First-principles data

Compound  Symmetry  System  Functional  Remark  Result
α-Al2O3  R-3c, rhombohedral  nitrogen interstitial defect (N_{i}), charge +1, spin 1, about C1 symmetry, nucleus: Al with 5 O at 1.78 to 2.00 Å and 1 N at 1.90 Å, 1.9 Å from the atom with the most spin  HSE06  a lower, rearranged state exists; the ground state is unsure; the sign means little, as η is near 1  quadrupole coupling eQVzz/h of ²⁷Al -6.34 MHz; field-gradient asymmetry η 0.91
wurtzite AlN  -  vacancy–hydrogen defect pair (V_{N}–H_{i}), charge +1, spin 1/2, about C1 symmetry, nucleus: Al with 3 N at 1.85 to 1.89 Å, with the most spin  HSE06  this charge is never the stable one  quadrupole coupling eQVzz/h of ²⁷Al 14.9 MHz; field-gradient asymmetry η 0.28; net spin on the atom (in its Voronoi cell) 0.238 electrons; net s spin on the atom (in its PAW sphere) 0.027 electrons; net p spin on the atom (in its PAW sphere) 0.054 electrons; net d spin on the atom (in its PAW sphere) 0.010 electrons